Simulation summary

r2SCAN+rVV10 run on Al(NMe2)3 adsorbed on fluorinated α-Al2O3(0001), with 15.3 bridging F per nm², molecularly adsorbed at 0.73 per nm² finished: closest nonbonded contact between adsorbate H and surface F = 2.51 Å, maximum adsorption-induced C–H bond length change = 0.011 Å